Q: What does r²SCAN give for Al5 Be20 Co3 Mn2 (space group I-4m2)?
A: The shear modulus μ is 154.4 GPa and the Young's modulus is 341 GPa.

Q: What does r2SCAN+U give for Cr1 Mg2 O6 W1 (space group P1)?
A: The shear modulus μ is 100 GPa and the Young's modulus is 257 GPa.